DFT results

Al3 Ga1 Zn3 (space group P6$_3$/m) was studied in r²SCAN, where its Fermi-level density of states equals 0.33 per eV per atom.